compound	case	functional	remark	result
Ti-doped tetragonal Hf₀.₅Zr₀.₅O₂ (P42/nmc) with 6.25% of the cation sites substituted	clamped to the polar phase's (111) plane at +1% biaxial strain, in its own lowest orientation, one quasi-random Hf15Zr15Ti2O64 cell	r2SCAN	the same calculation in r2SCAN+rVV10 missed its lab check; the tetragonal cell is distorted, and is tetragonal only on average	mean static permittivity (at fixed strain) 60.2; static permittivity normal to the film (at fixed strain, with its fourfold axis at about 55° to the film's normal) 62.2; lowest principal static permittivity (at fixed strain) 18.9; middle principal static permittivity (at fixed strain) 54.8; highest principal static permittivity (at fixed strain) 106.8
anatase-type TiO₂ containing 1 oxygen vacancy and 2 Ti-site Nd for every 16 formula units	lowest arrangement found, stress-free, space group P1, the ideal anatase cell's axes a ≤ b, single domain at 0 K and fixed strain	PBEsol	the same calculation in r2SCAN+rVV10 missed its lab check; functionals disagree over twofold along one direction; the cell is polar, so this may be a frozen ferroelectric's response	mean static permittivity 36.9; static permittivity along a 35.9; static permittivity along b 51.1; static permittivity along c 23.8
Al-doped ferroelectric orthorhombic HfO₂ (Pca2_1, 12.5% of cation sites) with charge-compensating vacancies on 3.12% of the O sites and the dopants successively filling adjacent cation planes perpendicular to the a axis	stress-free, Hf28Al4O62 cell	PBEsol	-	mean static permittivity (at fixed strain) 24.7; static permittivity along the long axis a (at fixed strain) 19.2; static permittivity along b (at fixed strain) 25.7; static permittivity along the polar axis c (at fixed strain) 29.3
ZrO₂ in the monoclinic P21/c structure, cation sublattice 6.25% occupied by Mo and 3.12% vacant to compensate the dopant charge	stress-free, one quasi-random Zr29Mo2O64 cell	r2SCAN	-	mean static permittivity (at fixed strain) 21.2; lowest principal static permittivity (at fixed strain) 18.3; middle principal static permittivity (at fixed strain) 22.3; highest principal static permittivity (at fixed strain) 23.0